DFT results

| compound | symmetry | system | functional | remark | formation energy [eV] |
|---|---|---|---|---|---|
| orthorhombic CaCuSn | Pnma, No. 62 | neutral tin vacancy, 24-atom supercell, referenced to the pure elements | HSE06 hybrid DFT | doubtful: it includes the strain energy of another functional's geometry | 1.8 |
| hexagonal Zr<sub>4</sub>InC<sub>2</sub>Se | P-6m2, No. 187 | neutral antisite indium on the selenium sublattice, 32-atom supercell, referenced to the pure elements | PET-OMAD-S (machine-learned potential) | - | 3.6 |
| rhombohedral Ti<sub>2</sub>In<sub>2</sub>N | R-3m, No. 166 | neutral interstitial oxygen atom, 35-atom supercell, referenced to the pure elements | DFT (PBEsol) | - | -2.5 |
| monoclinic Zn<sub>3</sub>Al<sub>2</sub>Zr<sub>3</sub>N<sub>8</sub> | Cm, No. 8 | neutral native zinc interstitial, 32-atom supercell, referenced to the pure elements | r2SCAN meta-GGA | - | 2.9 |
| CaPd4Al6 | P-6m2 | neutral Al vacancy (12-fold site), 33-atom cell, from the pure elements | HSE06 hybrid DFT | doubtful: it includes the strain energy of another functional's geometry | 1.9 |
| trigonal Ti<sub>2</sub>S<sub>3</sub> | P-31c, No. 163 | neutral titanium vacancy (site 2 of 3), supercell of 40 atoms, under titanium-rich conditions | HSE06 hybrid DFT | doubtful: it includes the strain energy of another functional's geometry | 2.5 |
| Ga3AlNAs3 | Pmm2 | neutral Ga-on-Al antisite, 32-atom cell, from the pure elements | mBEEF | doubtful: it includes the strain energy of another functional's geometry | 1.0 |
| Ca2MnRh3 | R-3m | neutral Mn vacancy, 36-atom cell, from the pure elements | r2SCAN meta-GGA | doubtful: it includes the strain energy of another functional's geometry | 1.7 |